Calculated properties

DD-RSH-CAM gives silicon-site chromium (Cr_Si) in tetragonal ordered Ge0.25Si0.75 (P-4m2) (an ordered alloy, on the 2g site with 2 Si + 2 Ge neighbours at a mean 2.38 Å) a Cr–Si nearest-neighbour bond length for charge 0 of 2.47 angstrom, a Cr dopant offset from the lattice site at q = 0 of 0.03 angstrom, a Cr–Si nearest-neighbour bond length for charge -1 of 2.45 angstrom and a Cr dopant offset from the lattice site at q = -1 of 0.13 angstrom.